First-principles data

a-InGaZnO4 obtained at a quenching rate of 270 K ps⁻¹, O atom (bonded to 3 In and 1 Zn at 2.01 to 2.19 Å), defect-free quenched configuration #3 by r2SCAN with semicore states (remark: such values missed their lab check; a learned potential made the glass; the sign means little, as η is near 1) -> quadrupole coupling C_Q of ¹⁷O -2.54 MHz